Simulation summary

[TM] InGa2 (space group C2/m): calculated energy gap = 0.00 eV
[r²SCAN+rVV10] CaCl2-type RuO2 (space group Pnnm): DOS within ~0.4 eV of EF = 0.608 states/eV per atom
[DFT-r2SCAN] cubic BAs (space group F-43m): ρ = 5.201 g/cm3, mean distance to the closest neighbouring atom = 2.071 angstrom, unit-cell parameter a = 4.784 angstrom, average nearest-neighbor distance around As (CN = 4) = 2.071 angstrom; vs expt.: density = 5.22 g/cm³, a = 4.777 Å
[SOGGA] lithium gold silicide (LiAuSi2) (space group P-6m2, No. 187) (remark: doubtful: the cell is unstable against strain in DFT): elastic modulus C11 = 2.95 GPa, elastic modulus C12 = 9.39 GPa, elastic modulus C13 = 2.43 GPa, elastic modulus C33 = 318.6 GPa, elastic modulus C44 = -7.96 GPa
[r²SCAN+SOC] Al4BNPAs3 (space group Cm, No. 8): formation energy from the elements = -0.32 eV atom⁻¹
[DFT-r2SCAN] magnesium tin antimonide (MgSnSb2) (space group I-42d, No. 122): elastic modulus C13 = 32.93 GPa, elastic modulus C33 = 56.62 GPa, elastic modulus C44 = 25.33 GPa, polycrystalline Poisson's ratio ν (Hill average) = 0.303, longitudinal acoustic velocity (polycrystalline average) = 3.771 km s⁻¹, aggregate shear-wave velocity VS = 2.006 km s⁻¹
[MACE-MPA-0 (machine-learned potential)] BaRh2Si (space group R-3m): frequency of the lowest Γ-point optical mode (negative values denote imaginary frequencies) = 32.10 cm⁻¹
[DFT-r2SCAN] sodium gadolinium selenide (NaGdSe2) (space group R-3m, No. 166), -2.4% equibiaxial strain in (0001): net magnetic moment μ = 1.75 μB per atom
[DFT (LDA)] scandium sodium telluride (ScNaTe2) (space group R3m, No. 160) (remark: doubtful: it includes the strain energy of another functional's geometry): formation energy from the elements = -1.10 eV atom⁻¹
[DFT-HSE06] In2Al5P3Bi4 (space group R3m, No. 160): formation energy from the elements = -0.15 eV atom⁻¹
[DFT-r2SCAN] Mg2ZnBN3 (space group P63/mmc): me* = 0.24 m₀
[PET-OMAD-S (machine-learned potential)] ZnInGaZrN4 (space group Pm, No. 6): frequency of the lowest Γ-point optical mode (negative values denote imaginary frequencies) = 93.73 cm⁻¹